DFT results

LDA run on Co₅GaMoRh in Pmmm, #47 (remark: doubtful: it includes the strain energy of another functional's geometry) finished: formation energy per atom = -0.1 eV/atom
r2SCAN+D3(BJ) run on Pd3In2S2 in R-3m finished: formation energy per atom = -0.6 eV/atom
LDA run on Ca2Ge3O8 in C2/m (remark: doubtful: it includes the strain energy of another functional's geometry) finished: formation energy per atom = -2.5 eV/atom
PET-MAD-S 1.6 (machine-learned potential) run on Ba₂CaSb₂ in P3̄m1, #164 finished: formation energy per atom = -1.2 eV/atom
revTPSS run on O₈Sr₆Ti in Fm3̄m, #225 (remark: doubtful: it includes the strain energy of another functional's geometry) finished: formation energy per atom = -2.9 eV/atom
SevenNet-0 (machine-learned potential) run on AlMoNbTi in P4mm, #99 finished: formation energy per atom = -0.3 eV/atom
r2SCAN+rVV10 run on IrRhSnTi in I4̄m2, #119 finished: formation energy per atom = -0.7 eV/atom
r2SCAN run on AuClI₂Rb₄ in P2/m, #10 finished: formation energy per atom = -1.5 eV/atom